* trigonal Na2PdC2 [P-3m1]: DFT (r2SCAN) shortest C–C bond length 1.26 angstrom, dNN(Pd–C) 1.99 angstrom, dNN(Na–C) 2.61 angstrom
* cubic Ag3NbS4 [P-43m]: r²SCAN+rVV10 vibrational Helmholtz energy A_vib at 50 K 34 meV per atom, vibrational Helmholtz energy A_vib at 100 K 28 meV per atom, vibrational Helmholtz energy A_vib at 200 K 6 meV per atom, vibrational Helmholtz energy A_vib at 298 K -26 meV per atom, vibrational Helmholtz energy A_vib at 600 K -167 meV per atom, vibrational Helmholtz energy A_vib at 1000 K -412 meV per atom
* hexagonal lithium iodate [P63]: DFT (r2SCAN) largest phonon frequency in the Brillouin zone 840 1/cm, highest longitudinal-optic mode frequency at the Brillouin zone centre 840 1/cm, average phonon frequency ⟨ω⟩ 352 1/cm, ΘD from the first moment of the phonon DOS 674 K, largest phonon DOS gap 239 1/cm, ZPVE 65.4 meV per atom; vs observed: Debye temperature = 311.2 K (hexagonal, 298 K, from elastic constants, Hill average of single-crystal elastic constants)
* ReO2Cl3 [Pnnm]: r²SCAN+rVV10 constant-volume specific heat (Cv, 298 K) 0.382 J g⁻¹ K⁻¹
* rhombohedral CdAl4As4S [R3m], 300 K: DFT (r2SCAN) cubic-to-harmonic force ratio in percent at classical thermal displacements 17, percentage of the inverse lifetime of heat-carrying phonons due to four-phonon collisions 14, percent of lattice heat conduction due to interband phonon tunneling 0.00
* Mo2C [R-3m]: DFT (r2SCAN) ρ (I ∥ a) at room temperature 13 micro-ohm cm, resistivity ρc at room temperature 19 micro-ohm cm; vs observed: Mo2C (hexagonal, P63/mmc): resistivity = 57 μΩ cm, resistivity = 41 μΩ cm (single crystal, along c, approximate, annealed at 2200 C for 4 h)
* orthorhombic lithium chromate(V) [P212121]: r²SCAN+U and HSE06 (remark: signs depend on the cell's orientation) piezoelectric strain coefficient d14 2.4 pC/N, piezoelectric strain coefficient d25 -2.0 pC/N, piezoelectric strain coefficient d36 -1.5 pC/N
* orthorhombic Ba2SnSe3F2 [Pnma]: r²SCAN+rVV10 mean Ba on-site force constant 89 N/m, mean Sn on-site force constant 201 N/m, mean Se on-site force constant 101 N/m, mean F on-site force constant 53 N/m
* orthorhombic Ca2InN [Cmcm], p-type transport: HSE06 with spin–orbit coupling thermopower at 600 K for a doping level of 1e+18 cm⁻³ 19 μV/K, thermopower at 600 K for a doping level of 1e+19 cm⁻³ 19 μV/K, thermopower at 600 K for a doping level of 1e+20 cm⁻³ 19 μV/K, thermopower at 600 K for a doping level of 1e+21 cm⁻³ 16 μV/K
* triclinic MgGaAlTe2Se2 [P1], n-type conduction: HSE06 with spin–orbit coupling maximum S²σ/τ at room temperature 6.8 ×10¹⁰ W/(m K² s), maximum S²σ/τ at 600 K 21 ×10¹⁰ W/(m K² s), maximum S²σ/τ at 900 K 37 ×10¹⁰ W/(m K² s)
* hexagonal LiBrO4·3H2O [P63mc], p-type transport: HSE06 with spin–orbit coupling thermopower at 900 K for a doping level of 1e+18 cm⁻³ 851 μV/K, thermopower at 900 K for a doping level of 1e+19 cm⁻³ 652 μV/K, thermopower at 900 K for a doping level of 1e+20 cm⁻³ 454 μV/K, thermopower at 900 K for a doping level of 1e+21 cm⁻³ 258 μV/K
* monoclinic MgBe2S3 [Cc], p-type transport: r²SCAN with spin–orbit coupling thermopower at room temperature for a doping level of 1e+18 cm⁻³ 564 μV/K, thermopower at room temperature for a doping level of 1e+19 cm⁻³ 369 μV/K, thermopower at room temperature for a doping level of 1e+20 cm⁻³ 198 μV/K, thermopower at room temperature for a doping level of 1e+21 cm⁻³ 87 μV/K